Formula	Space group	Case	Theory	Remark	Electron effective mass [m_e]
RbHgTlCl$_6$	P312, #149	-	HISS	-	0.85
BeZnS$_2$	Cm, #8	-	DFT-r2SCAN	-	0.40
Bi$_5$Sb$_3$O$_{14}$	P$\bar{1}$, #2	-	TPSS	-	1.77
RbKSc$_2$As$_2$O	I4mm, #107	-	HSE12s	-	0.41
Li$_2$Nb$_2$Se$_3$S	P3m1, #156	-	r²SCAN+D3(BJ)-ATM	-	0.55
Cs$_4$MgAsP	R3m, #160	-	DFT-PBEsol	-	0.25
IrBr$_3$	C2/m, #12	-	r²SCAN+rVV10	-	1.01
LiGaS$_2$	I$\bar{4}$2d, #122	-	DFT-HSE06	-	0.35
MgZn$_5$Se$_4$Te$_2$	P31m, #157	-	DFT-PBEsol	-	0.12
TlAlPo2	I4/mcm	-	DFT (LDA)	doubtful: the gap is so narrow that the bands may be inverted	0.26
Mo$_3$S$_2$Se$_4$	Cm, #8	ultrathin sheet, 2-layer slab	r²SCAN+D3(BJ)	-	0.50
Cs$_2$CaI$_4$	I4/mmm, #139	-	DFT-r2SCAN	-	0.61
Rb$_2$AgCl$_7$	C2/m, #12	-	DFT (LDA)	-	1.60
CsInBr$_3$	P$\bar{1}$, #2	-	DFT-r2SCAN	-	1.08
AlB$_2$P$_2$As	C2, #5	-	r²SCAN+SOC	-	0.31
Cu3AgZn2Si2S8	C2	-	AM05	-	0.22